Simulation summary

Within r2SCAN meta-GGA, intermetallic Ni2CuGaAl2 (P-3m1) is found to have a crystal density of 6.96 g cm⁻³, an energy relative to competing phases of 52 meV atom⁻¹, an energy of cohesion of 4.31 eV/atom and a N(E_F) of 0.26 per eV per atom.